compound; symmetry; functional; lowest optical phonon at the zone centre (negative if imaginary) [cm⁻¹]
Pt6FeNi7; P4/mmm; PET-OMat-S (machine-learned potential); 43.67
AlAuGaSb3; Imm2; SevenNet-0 (machine-learned potential); 29.61